Nb2AsP [Imm2, #44], (010) surface plane, d_slab = 5.1 Å | PW91 | work function 4.51 eV
Li3InGa [R3m], (11-20) surface, 9.2 Å film | RPBE | work function 3.42 eV
BaAl4, thin (100)-oriented layer, thickness ~9 Å, Pb replacing the outermost Al atoms | PBE | work function 3.43 eV
L21 Ru2TiSn, (110) surface plane, d_slab = 6.6 Å | LDA | work function 4.65 eV
MoSe2, P substituting for Se in a sheet, 12.5% P | PBE (remark: doubtful) | work function 5.42 eV
RuNi2Si6 [P-3m1, #164], (10-10) surface plane, d_slab = 6.7 Å | PBEsol | work function 4.85 eV
rocksalt GaN [Fm-3m, #225], (001) surface plane, d_slab = 6.3 Å | PBEsol | work function 4.70 eV; vs lab value: GaN (P63mc): work function 4.1 eV
TiMoN2 [P-3m1, #164], (10-10) surface plane, d_slab = 7.4 Å | PBEsol | work function 4.32 eV